Simulation summary

Q: What does LDA give for Sb on the Ge site (Sb_{Ge}) (site 3 of 4) in SnGe2Si4 (P1) (substitution level 1/8)?
A: The density of states within about 0.4 eV of the Fermi level is 0.190 states/eV per atom.